DFT results

When the (10-17) surface of Sb4Te3Se3 (R3m) is calculated with r²SCAN+rVV10, the surface energy is 0.4 J m-2. When the (10-13) surface of Re2C (P63/mmc) is calculated with r²SCAN, the surface energy is 4.0 J m-2. When the (120) surface of NiPtS2 (P42/m) (no spin) is calculated with r²SCAN (remark: perhaps lowered by a distortion), the surface energy is 0.9 J m-2. We ran r²SCAN on the Hf2Ni(211) surface (No. 140) (no spin) and found that its surface energy is 2.0 J m-2. We ran r²SCAN on the WOs(011) surface (No. 51) and found that its surface energy is 2.9 J m-2. We ran r²SCAN+U+rVV10 on the WOF6(110) surface (No. 8) and found that its surface energy is 0.1 J m-2. We ran r²SCAN+U on the AlHfMo3O8(10-10) surface (No. 186) and found that its surface energy is 1.7 J m-2. We ran r²SCAN on the (100) surface of MgAl4Te7 (P21) and found that its surface energy is 0.3 J m-2. When the Cs4HgCdSn2(011) surface (No. 51) is calculated with r²SCAN+rVV10, the surface energy is 0.3 J m-2. We ran r²SCAN on the (100) surface of YBeC5 (Amm2) and found that its surface energy is 1.3 J m-2. We ran r²SCAN on the Pb2HfTiO6(11-23) surface (No. 160) and found that its surface energy is 1.0 J m-2. We ran r²SCAN on the Li2Ba4SrGa2P4H2S2(201) surface (No. 14) and found that its surface energy is 0.4 J m-2. We ran r²SCAN+rVV10 on the Ir2Si3Te3(10-11) surface (No. 148) and found that its surface energy is 1.2 J m-2. When the ReB(10-10) surface (No. 187) is calculated with r²SCAN, the surface energy is 3.2 J m-2. When the InGa2Al2Sb5(20-1) surface (No. 5) is calculated with r²SCAN+rVV10, the surface energy is 0.7 J m-2. We ran r²SCAN on the Ni2Si(101) surface (No. 62) (no spin) and found that its surface energy is 2.0 J m-2.